Computed values

1. trigonal V₂MgCN₂ in P3̄m1, trigonal: r²SCAN mean atomic volume 9.0 A^3/atom
2. orthorhombic Al₅NaGe in Cmcm, orthorhombic: r2SCAN+rVV10 ρ 2.76 g/cc, decomposition energy (negative if stable) 122 meV per atom, cohesive energy per atom 3.40 eV atom⁻¹, electronic density of states at the Fermi level N(E_F) 0.29 per eV per atom
3. LuTaW4 in F-43m: r²SCAN mean atomic volume 18.1 A^3/atom
4. hexagonal Al₃YC₃ in P6₃/mmc, hexagonal: r2SCAN+rVV10 electron effective mass 0.32 m₀